DFT results

r²SCAN+rVV10 gives InSb2Se3S3 (space group #10) a magnetization M of 0.00 μB/atom.
r2SCAN gives Sc2Ta7O2 (space group I4/mmm) a magnetization M of 0.00 μB/atom.